Calculated properties

| Formula | Symmetry | System | Functional | Remark | Result |
|---|---|---|---|---|---|
| monoclinic vanadium(IV) telluride (VTe$_{2}$) | C2/m, no. 12 | - | r²SCAN+rVV10 | - | exfoliation energy 22.08 meV/Å² |
| monoclinic yttrium disulfide (YS$_{2}$) | C2/m, no. 12 | - | r2SCAN | - | volume 23.0 Å³ per atom |
| tetragonal AgAlSnTe$_{4}$ | I$\bar{4}$, no. 82 | - | DD-r²SCANH with spin-orbit coupling | - | theoretical band gap 1.03 eV |
| orthorhombic strontium gallate (SrGa$_{2}$O$_{4}$) | Ama2, no. 40 | (211) surface | r2SCAN | - | surface energy 1.19 J/m² |
| tetragonal Zn$_{2}$SiS$_{4}$(112) surface | I$\bar{4}$2m, no. 121 | - | DD-RSH-CAM, as a correction to r²SCAN | from the mean of two faces 0.8 eV apart | ionisation energy by DD-RSH-CAM 8.45 eV; electron affinity by DD-RSH-CAM 3.61 eV |
| trigonal V$_{2}$Au$_{4}$C(0001) surface | P$\bar{3}$m1, no. 164 | - | r2SCAN | - | work function 4.89 eV |
| tetragonal BeSnP$_{2}$ | I$\bar{4}$2d, no. 122 | Cu dopant on a Be site | the study of a defect (r²SCAN, against HSE06's band edges) | - | defect's formation energy in mid-gap, under the growth that favours it 0.45 eV |
| tetragonal CuBe$_{2}$GaS$_{4}$ | I$\bar{4}$2m, no. 121 | Sn dopant on a Ga site | r²SCAN, against HSE06's band edges | - | defect's donor level, below the conduction-band bottom 1.42 eV; defect's acceptor level, above the valence-band top 2.38 eV; defect's deepest level, from the nearer band edge 1.42 eV |